First-principles data

According to r2SCAN meta-GGA, Cr<sub>4</sub>C<sub>3</sub>N (Pmm2, orthorhombic) has a cohesive energy of 5.30 eV/atom and a states at Fermi level of 0.296 per eV per atom. According to r2SCAN meta-GGA, GaNbGe (Cmcm, orthorhombic) has a cohesive energy of 4.72 eV/atom and a states at Fermi level of 0.23 per eV per atom. At the r2SCAN meta-GGA level, Ga<sub>5</sub>Hg<sub>4</sub>KSe<sub>6</sub>S<sub>6</sub> (P1, triclinic) shows a cohesive energy of 2.92 eV/atom. At the r2SCAN meta-GGA level, TlGe<sub>23</sub>Si<sub>11</sub>O<sub>72</sub>As (P1, triclinic) shows a cohesive energy of 5.29 eV/atom. According to r2SCAN+rVV10, In<sub>7</sub>GeCAs<sub>7</sub>S<sub>32</sub> (P1, triclinic) (no spin) has a cohesive energy of 3.37 eV/atom. According to r2SCAN meta-GGA, AlMgBO<sub>4</sub> (P1, triclinic) has a cohesive energy of 6.26 eV/atom. At the r2SCAN meta-GGA level, hafnium silicon telluride (P4/nmm, tetragonal) shows a cohesive energy of 5.22 eV/atom and a states at Fermi level of 0.223 per eV per atom.